the reaction CH3C* + O* → CH2C* + OH* on Ru(10-11)
functional: rev-vdW-DF2
remark: this method missed its lab check
activation barrier with respect to the separately adsorbed reactants: 1.48 eV

reaction of adsorbed cyclo[C(CHC)CHCHCHCHCH] with adsorbed O to adsorbed cyclo[C(CC)CHCHCHCHCH] and OH on Mo(111)
functional: r²SCAN+rVV10//rev-vdW-DF2
remark: the same calculation in rev-vdW-DF2 missed its lab check
activation barrier with respect to the separately adsorbed reactants: 1.51 eV